crystal  system  method  remark  Bader charge of Mo (at the easiest hop's saddle) [e]  Bader volume of Mo (at the easiest hop's saddle) [Å³]  magnetic moment of Mo (at the easiest hop's saddle) [μB]  distance from Mo to its nearest atom (at the easiest hop's saddle) [Å]
an extra Mo atom in amorphous TiN  relaxed from the largest voids, mean over sites  r2SCAN  a learned potential made the glass  0.73  15.9  0.0  2.04